We ran r2SCAN meta-GGA on Hf2Cu2GeSiSb2 (space group P-4m2) and found that its average volume per atom is 18.3 Å³ per atom. When MnB2GeO6 (space group R-3) (spins ferromagnetic) is calculated with optB88-vdW, the magnetic moment is 0.50 μB per atom. When ordered Sn2.5Si0.5C2 (space group R3m) is calculated with r2SCAN meta-GGA, the calculated energy gap is 0.00 eV. When RaP2O6 (space group P-31m) (on the lattice of RaAs2O6) is calculated with PET-MAD-S 1.6 (machine-learned potential), the C44 is 44.58 GPa, the isotropic Poisson ratio (VRH) is 0.190, the speed of sound (longitudinal, polycrystalline) is 5.465 km/s, the isotropic aggregate VS is 3.382 km/s and the Debye characteristic temperature from elastic data is 460.6 K.